amorphous Si3N4 with 4.3 NH2 and 4.3 NH per nm², reaction N-H* + SiH3(NiPr2) → N-SiH3* + HNiPr2 (first ligand exchange), 1.16 nm² cell by r²SCAN+rVV10 (remark: its edge-sharing tetrahedra may be unusually reactive; one patch of a glass that a learned potential made) → highest occupied level of the slab relative to the vacuum level after the reaction and removal of any gaseous product -4.81 eV, energy of the slab's lowest unoccupied state relative to the vacuum level after reaction and removal of any gas-phase product -1.00 eV, Δμ⊥ per cell after the step vs. the surface before it (positive outward, any gas product removed) -0.19 e Å